First-principles data

Task: estimate the HSE result for tetragonal V2Ru3Zn (No. 123) (-1.6% uniaxial strain along [001]).
Answer: calculated bandgap 0.00 eV

Task: estimate the r2SCAN+rVV10 result for orthorhombic Ag2CdZrSe2Te2 (No. 42) (remark: doubtful).
Answer: me* 0.85 m0

Q: What does AM05 give for rhombohedral CaCdSe2 (No. 166)?
A: The G_VRH is 29.95 GPa, the Young's modulus (Voigt–Reuss–Hill average) is 76.90 GPa, the elastic stiffness constant C11 is 101.1 GPa, the elastic stiffness constant C12 is 39.34 GPa and the elastic stiffness constant C13 is 41.49 GPa.

Q: What does HSE give for orthorhombic Mg3SSe2 (No. 71) (-1% biaxial strain in the (001) plane)?
A: The calculated direct gap Eg,dir is 2.832 eV.